Task: estimate the rev-vdW-DF2 result for BiI3-type erbium(III) iodide.
Answer: enthalpy of formation -1.40 eV atom⁻¹
As measured, it has a formation enthalpy of -586 kJ/mol (hexagonal).

Q: What does r2SCAN+rVV10 give for orthorhombic Cs1 Fe1 Se3 Zr1 in Cmcm?
A: The atomic volume is 26.6 Å3/atom.

Task: estimate the r²SCAN result for orthorhombic Cu2 La2 O5 in Pbam.
Answer: site magnetic moment (max.) 0.51 μ_B, spontaneous magnetization 0.00 T and energy gain of the FM state over the most stable alternative spin configuration -91 meV per magnetic atom

Task: estimate the r2SCAN+U result for Fe3O2(BO3) in Pbam.
Answer: shear elastic modulus 60 GPa and Young modulus 161 GPa

Task: estimate the r2SCAN+rVV10 result for hexagonal C6 Na1 in P6/mmm.
Answer: enthalpy of formation 0.02 eV atom⁻¹

Task: estimate the r²SCAN result for tetragonal Ba4 In1 Nb1 O8 in P4/nmm.
Answer: theoretical density 6.33 g/cc, decomposition energy (negative if stable) 22 meV/atom and cohesive energy 5.71 eV atom⁻¹

Task: estimate the r2SCAN with independent particles and HSE06's gap, where absorption reaches 1 per μm result for monoclinic Cu1 Ge4 P3 in Pc (gap: HSE06, wavelength: 589, thickness: 500).
Answer: photon energy at α = 1 × 10⁴ cm⁻¹ 1.33 eV

Q: What does PBE0 give for calcite-type aluminum orthoborate?
A: The enthalpy of formation is -2.84 eV atom⁻¹.

Q: What does optB86b-vdW give for monoclinic Br2 Hg1 Se6 in C2/m?
A: The enthalpy of formation is -0.11 eV atom⁻¹.

Task: estimate the PBE result for Zr3Nb6Ga in P4mm.
Answer: bulk modulus K 130 GPa

Task: estimate the G0W0 with the Bethe-Salpeter equation (from r2SCAN) result for orthorhombic Ca2 Cl1 O4 V1 in Pbcm.
Answer: calculated optical band gap (G0W0-BSE) 4.49 eV, lowest zero-momentum exciton energy E_X (G0W0/BSE) 4.49 eV and calculated binding energy of the exciton associated with the optical gap 1.83 eV

Task: estimate the PBE result for Ta2Os5AlB2 in P4/mbm.
Answer: theoretical density 17.17 g/cc, decomposition energy (negative if stable) -13 meV/atom, cohesive energy 7.87 eV atom⁻¹ and density of states at the Fermi level 0.52 per eV per atom

Q: What does BEEF-vdW give for tetragonal Pb1 Sc2 in P4/nmm (remark: the magnetic order is undecided)?
A: The site magnetic moment (max.) is 0.07 μ_B, the spontaneous magnetization is 0.01 T, the absolute DOS spin polarization at E_F is 10 % and the energy gain of the FM state over the most stable alternative spin configuration is 1 meV per magnetic atom.

Q: What does r²SCAN give for trigonal Ca1 In1 Ir3 Np1 in P-3m1?
A: The site magnetic moment (max.) is 3.58 μ_B, the spontaneous magnetization is 0.37 T, the absolute DOS spin polarization at E_F is 17 % and the energy gain of the FM state over the most stable alternative spin configuration is 4.4 meV per magnetic atom.

Q: What does HSE06 give for hexagonal Cu1 Na1 Se1 in P6_3/mmc?
A: The magnetic moment per atom is 0.00 μB per atom.

Task: estimate the r²SCAN result for hexagonal Al3 Cd1 La2 in P6_3/mmc.
Answer: magnetic moment per atom 0.00 μB per atom